Calculated properties

With r²SCAN+rVV10, we obtain for isolated Pb atom on substrate-free 1T-HfS2 single layer with a cross-layer S vacancy pair on nearest-neighbour top and bottom sites (at the saddle point for penetration through the sheet) (remark: the spin state depends on the k-mesh) a Hirshfeld spin moment of Pb of 0.00 μB and a M_tot of 2 μB.